DFT results

Calculations on a hexagonal Pr(0001)/2H-AgAlO2(11-20) Schottky contact with r²SCAN+rVV10 with HSE06 band edges (remark: this method failed a lab check: a barrier's change between two metals on one substrate; 4f levels left out) yield a φ_Bn of 0.51 eV and a φ_Bp of 2.37 eV. With r²SCAN+rVV10 with HSE06 band edges, we obtain for a bcc Nb(110)/benitoite-type BaTiSi3O9(0001) Schottky contact (remark: this method failed a lab check: a barrier's change between two metals on one substrate) a φ_Bn of 0.95 eV and a φ_Bp of 4.12 eV. Calculations on CrSi on AlGaN2(0001) with r²SCAN with HSE06 band edges (remark: this method failed its lab check) yield a φ_Bn of 2.23 eV and a φ_Bp of 1.96 eV. With r²SCAN with hybrid band edges, we obtain for amorphous Ti0.9Hf0.1O2 on GaN (remark: a learned potential made the glass; this method failed a lab check: barrier for electrons) a conduction band lineup (Ti0.9Hf0.1O2 measured from GaN) of 0.662 eV. Calculations on a cubic TiN(100)/zinc-blende AlSb(110) Schottky contact with r²SCAN+rVV10 with HSE06 band edges (remark: this method failed a lab check: a barrier's change between two metals on one substrate) yield a φ_Bn of 1.02 eV and a φ_Bp of 0.54 eV. Calculations on CuPd(110) in contact with baddeleyite-type HfO2(001) with r²SCAN+rVV10 with HSE06 band edges yield a φ_Bn of 1.95 eV. Calculations on a L12 NbRh3(100)/cubic TiCoSb(100) Schottky contact with r²SCAN+rVV10 with HSE06 band edges (remark: this method failed a lab check: a barrier's change between two metals on one substrate) yield a φ_Bn of 0.66 eV and a φ_Bp of 0.74 eV. Calculations on a bcc Ta(110)/cubic C(110) Schottky contact with r²SCAN+rVV10 with HSE06 band edges (remark: this method failed a lab check: a barrier's change between two metals on one substrate) yield a φ_Bn of 4.35 eV and a φ_Bp of 0.96 eV. Measurements on Ta on C (diamond) find a Schottky barrier for holes of 0.8 eV ((001) face, hydrogen-terminated surface, I-V).